Calculated properties

a-Si₃N₄ surface bearing 4.3 NH₂ groups and 4.3 NH groups per nm², reaction C4H11N* → C4H8 + H2N* + H* at a full inhibitor layer of butylamine (bound by BuNH2 → C4H11N*; 1.7 per nm²), supercell area of 1.16 nm²; optB88-vdW//r²SCAN+rVV10 (remark: r2SCAN+rVV10 missed its lab check on layers' densities and losses; its edge-sharing tetrahedra may be unusually reactive; one patch of a glass that a learned potential made; other bonds change too; the slab has a lower form); maximum barrier from a local minimum on the reaction path: 1.53 eV; byproduct desorption energy, E_des: 0.60 eV